Computed values

Calculations on Y(NH2)Te (Pnma, #62) with diffusion Monte Carlo on cohesion (with LDA's fixed nodes) yield an E_coh (DMC) of 4.34 eV/atom.
Calculations on SbTeI (antimony telluride iodide) (P3m1, #156) with diffusion Monte Carlo on cohesion (with LDA's fixed nodes) yield an E_coh (DMC) of 2.31 eV/atom.
With diffusion Monte Carlo on cohesion (with LDA's fixed nodes), we obtain for BeSeO4 (beryllium selenate) (I-4, #82) an E_coh (DMC) of 4.29 eV/atom.
Calculations on Mg3SbN (Pm-3m, #221) with diffusion Monte Carlo on cohesion (with LDA's fixed nodes) yield an E_coh (DMC) of 3.12 eV/atom.
With diffusion Monte Carlo on cohesion (with LDA's fixed nodes), we obtain for CsIO4 (caesium metaperiodate) (Pnma, #62) an E_coh (DMC) of 2.87 eV/atom.
Calculations on KIO4 (I41/a) with diffusion Monte Carlo on cohesion (with LDA's fixed nodes) yield an E_coh (DMC) of 2.89 eV/atom.
Calculations on Na2GaAlC2 (P-4m2, #115) with diffusion Monte Carlo on cohesion (with LDA's fixed nodes) yield an E_coh (DMC) of 3.69 eV/atom.
With diffusion Monte Carlo on cohesion (with LDA's fixed nodes), we obtain for rock-salt MgSe (Fm-3m) an E_coh (DMC) of 3.56 eV/atom. In experiments on MgSe (phase not stated), the cohesive energy is 662 kJ/mol (heats of formation).